First-principles data

Q: What does DD-RSH-CAM give for I_S in ordered GeSe0.75S0.25 in P-1 (atomically ordered alloy)?
A: The distance from the I atom to its nearest neighbour, Ge (charge +1) is 2.81 Å and the displacement of the I atom from the lattice site (charge +1) is 0.07 Å.